DFT results

HSE06-D3(BJ)//r²SCAN+rVV10 predicts that the reaction O-H* + MgCp2 → O-Mg(C5H5)* + CpH (first ligand exchange) on hydroxylated α-phase Al2O3(0001) at 5.1 terminal plus 5.1 bridging OH per nm² (calculated in a cell of 1.37 square nanometers) (remark: not checked against measurements; other bonds change too) has a reaction energy from separated reactants to separated products of -1.14 eV, a net energy change for adsorption plus surface reaction, starting from separated reactants and excluding product desorption of -1.94 eV and an energy cost of releasing the product molecule from the surface into the gas phase of 0.80 eV. RPBE//r²SCAN+rVV10 predicts that the etch step (*Ge)2SiCl2 → the surface without it + SiCl2(g) (SiCl2 leaving; once the site has reacted with 1 Cl2) on Si0.5Ge0.5(100)(2×1) with two Cl per dimer (one on each atom) (at the Si that starts bonded to Cl at 2.03, Cl at 2.09, Ge at 2.37 and Ge at 2.43 Å, whose 2.37 Å bond breaks, whose 2.43 Å bond breaks, 1.22 nm² cell) (remark: r2SCAN+rVV10 missed its lab check on desorption; includes the strain of a crowded layer; one random arrangement of the alloy) has a reaction energy E_rxn with the separated products as the final state of -0.63 eV. rev-vdW-DF2 gives CH2CHCCH* dissociation to CHCHCCH* and H* on Mo/Si-terminated t-MoSi2(110) (remark: not checked against measurements) an energy change of the surface reaction, each species adsorbed on its own of 0.16 eV. r²SCAN+rVV10//rev-vdW-DF2 gives the reaction Zr(CH3CH(CH2)CH3)CpCl2* + H* → ZrCpCl2* + CH3CH(CH3)CH3* on Al-terminated D023-ZrAl3(110) (remark: this method puts whole depositions too far uphill) an energy change of the surface reaction, each species adsorbed on its own of -0.99 eV. RPBE//rev-vdW-DF2 gives the bond scission of adsorbed CCHCHCHCHC that gives CCHCHCHCC* and H* on iridium (100) (remark: not checked against measurements) an energy change of the surface reaction, each species adsorbed on its own of -0.28 eV. rev-vdW-DF2 predicts that Zn(C2H5)* dissociation into Zn* and C2H5* on Pt(111) (remark: this method puts whole depositions too far uphill) has an energy change of the surface reaction, each species adsorbed on its own of -0.35 eV. HSE06-D3(BJ)//r²SCAN+rVV10 gives the etch step (*Si)3SiCl + Br2(g) → (*Si)2SiBrCl + *SiBr (Br2 breaking the Si-Si back bond) on Si(111), with one Cl on each top Si atom (1.15 nm² cell) (remark: not checked against measurements; an adsorbed atom ends beneath the surface) a minimum ΔE_rxn over the sites sampled (separated reactants → product) of 2.11 eV. optB88-vdW//rev-vdW-DF2 predicts that the reaction CHCHO* → HCO* + CH* on Rh(100) (remark: not checked against measurements) has an energy change of the surface reaction, each species adsorbed on its own of -0.58 eV. r²SCAN+rVV10//rev-vdW-DF2 gives the reaction N2* → 2 N* on Sc/Si-terminated ScSi(010) (axes c < a < b) (remark: not checked against measurements) an energy change of the surface reaction, each species adsorbed on its own of -1.19 eV. r²SCAN+rVV10 predicts that the reaction Co(CO)3(NO) → Co(CO)2(NO)* + CO (neutral ligand's displacement) on hydroxylated monoclinic-phase HfO2 (-111), OH site density 2.3 per nm² terminal plus 2.3 per nm² bridging (cell cross-section 1.31 nm² parallel to the surface) (remark: not checked against measurements) has a reaction energy from separated reactants to separated products of 0.31 eV, an E_rxn with the gaseous product still adsorbed, relative to the separated reactants of -0.04 eV and an E_des (product) of 0.35 eV. HSE06-D3(BJ)//r²SCAN+rVV10 gives the reaction O-H* + O-SbCl2* → (O)2SbCl* + HCl (later ligand exchange; following O-H* + SbCl3 → O-SbCl2* + HCl; the grafted Sb is bonded to one O of the surface) on amorphous SiO2 surface with an OH density of 4.1 nm⁻² (cell cross-section 1.45 nm² parallel to the surface) (remark: not checked against measurements; one patch of a glass that a learned potential made) a ΔE to the non-interacting products (reaction energy) of 0.87 eV, a ΔE(ads. products), pre-desorption reaction energy of 0.41 eV and an E_des (product) of 0.46 eV. optB88-vdW//rev-vdW-DF2 predicts that bond scission in HCOOH* to give HCO* and OH* on Ru(0001) with a pre-existing CH2CHCHCH2 adlayer of density 2.0 nm⁻² (1.02 nm² of surface per periodic cell) (remark: not checked against measurements; an adsorbed state may be short-lived) has an energy change of the surface reaction, each species adsorbed on its own of -0.46 eV. optB88-vdW//rev-vdW-DF2 predicts that the reaction Cu(CF3C(O)CC(CF3)O)(hfac)* → Cu(hfac)* + CF3C(O)CC(CF3)O* on Al/Cu-terminated θ-CuAl2(101) (hfac: hexafluoroacetylacetonate) (remark: this method puts whole depositions too far uphill; the surface itself rearranges) has an energy change of the surface reaction, each species adsorbed on its own of -1.64 eV. optB88-vdW//rev-vdW-DF2 predicts that the bond-breaking step that turns adsorbed CH3C(CH)NH2 into adsorbed CH3C(C)NH2 plus hydrogen adatom on Co/Si-terminated CoSi2(110) (remark: not checked against measurements) has an energy change of the surface reaction, each species adsorbed on its own of 0.50 eV. RPBE//r²SCAN+rVV10 gives the reaction CH3(g) + H* → CH4(g) (abstraction by a radical) at a surface In atom on H-covered InN(0001) (H on three top atoms in four, 1.30 nm² cell) (remark: not checked against measurements; its electronic state is in doubt) a reaction energy from separated reactants to separated products of -2.34 eV, an E_rxn with the gaseous product still adsorbed, relative to the separated reactants of -2.20 eV and an E_des (product) of -0.14 eV. RPBE//rev-vdW-DF2 predicts that AlCl2F* → AlCl2* + F* on the Al-terminated Ni2Al3(10-11) surface (remark: this method puts whole depositions too far uphill) has an energy change of the surface reaction, each species adsorbed on its own of 0.22 eV. r²SCAN+rVV10//rev-vdW-DF2 predicts that the dissociation of adsorbed AlH(CH3)2 into adsorbed AlH(CH3) and CH3 on mixed Al/Ir-terminated IrAl(110) precovered with 3.9 aluminum atoms per nm² (1.02 nm² of surface per periodic cell) (remark: this method puts whole depositions too far uphill; it may split as it lands; an adsorbed state may be short-lived) has an energy change of the surface reaction, each species adsorbed on its own of -1.37 eV. rev-vdW-DF2 gives BH3(ads) → BH2(ads) + H(ads) on Mo(321) at a (CH3)3CN precoverage of 3.0 nm⁻² (1.67 nm² of surface per periodic cell) (remark: not checked against measurements; the layer rearranges into a lower form than its reference; the layer has a lower arrangement that the search missed; the search may have missed a lower arrangement of the layer) an energy change of the surface reaction, each species adsorbed on its own of -0.69 eV. rev-vdW-DF2 predicts that the reaction MoH2* + H* → MoH* + H2* on Si-terminated Mo5Si3(110) (remark: this method puts whole depositions too far uphill) has an energy change of the surface reaction, each species adsorbed on its own of 0.97 eV. optB88-vdW//rev-vdW-DF2 predicts that the reaction iPr-amd* → CH3CH(CH3)NCCH3* + CH3CH(CH3)N* on Ni/Si-terminated NiSi(010) (axes b < a < c) (iPr-amd: N,N'-diisopropylacetamidinate) (remark: not checked against measurements) has an energy change of the surface reaction, each species adsorbed on its own of -0.82 eV. r²SCAN+rVV10//rev-vdW-DF2 gives the SiI2(CH3)2* fragmentation step giving SiI2CH3* + CH3* on an Cu(111) slab (remark: not checked against measurements) an energy change of the surface reaction, each species adsorbed on its own of 0.96 eV. rev-vdW-DF2 predicts that Si2H6* dissociation to 2 SiH3* on the Si termination of Mo3Si(110), precovered with 8.9 Cl per nm² (1.35 nm² of surface per periodic cell) (remark: not checked against measurements; an adsorbed state may be short-lived; the layer rearranges into a higher form than its reference, and a lower one may exist) has an energy change of the surface reaction, each species adsorbed on its own of 1.38 eV. optB88-vdW//rev-vdW-DF2 predicts that the reaction Al(CH3CH(CH2)CH3)2(hfac)* → Al(CH3CH(CH2)CH3)(hfac)* + CH3CH(CH2)CH3* on Al/Cu-terminated η2-CuAl(001) (axes b < c < a) (hfac: hexafluoroacetylacetonate) (remark: this method puts whole depositions too far uphill) has an energy change of the surface reaction, each species adsorbed on its own of -0.77 eV. rev-vdW-DF2 gives Al–N(CH3)2 bond scission in adsorbed Al(N(CH3)2)2(EtCp) giving Al(N(CH3)2)(EtCp)* + N(CH3)2* on NiAl(100) with Al termination (remark: this method puts whole depositions too far uphill; an adsorbate's ring lies on the surface, and has nearly left its metal) an energy change of the surface reaction, each species adsorbed on its own of -0.20 eV.